According to mBJ, rhombohedral barium hexafluorostannate (space group R-3, #148) has a computed smallest direct gap of 7.781 eV.
At the PET-OMat-S (machine-learned potential) level, Tl2CrMnCl6 (space group P4/mmm) shows a shear modulus (Hill average) of 15.72 GPa, a Young's modulus (Hill average) of 41.13 GPa, an elastic constant C11 of 56.72 GPa, an elastic constant C12 of 25.53 GPa, an elastic constant C13 of 24.09 GPa and an elastic constant C33 of 60.10 GPa.
According to DFT (PBE), NaYbSe2 (space group R-3m) (-3% uniaxial strain along [1-100]) (remark: doubtful) has an energy relative to the unstrained cell of 5.841 meV/atom.
At the r2SCAN meta-GGA level, orthorhombic GeSi11 (space group C222, #21) shows a formation energy of 0.43 eV per atom.
According to DFT-LDA, PbSb2S2Te2 (space group R-3m) has an elastic constant C44 of 36.64 GPa and a Poisson's ratio (Hill average) of 0.258.
According to DFT (PBEsol), orthorhombic Ca2I2MgN2Zn (space group Cmm2, #35) (in the unit cell of Ca2MgCdN2I2) (remark: doubtful) has a hole mass (harmonic mean over directions) of 1.728 m_e.
At the DFT (PBEsol) level, α-ditantalum carbide (+2% biaxial strain in (0001), no Poisson relaxation) shows a mean distance to the nearest neighbour of 2.204 Å, a shortest distance from C to its first shell of neighbours of 2.204 Å and a longest distance from C to its first shell of neighbours of 2.204 Å.
At the DFT (PBEsol) level, tetragonal GeMoSi (space group I4mm, #107) (+1.5% biaxial strain in (001), no Poisson relaxation) shows an energy relative to the unstrained cell of 9.037 meV/atom and a mean in-plane stress, positive in tension of 6.769 GPa.